Calculated properties

* Bi$_2$CdO$_2$Se$_2$ in P4$_2$/nmc, No. 137: DFT (r2SCAN) average electron effective mass 0.28 m₀
* Ba$_3$P$_2$S$_8$ in P$\bar{3}$m1, No. 164: r2SCAN+rVV10 average electron effective mass 0.50 m₀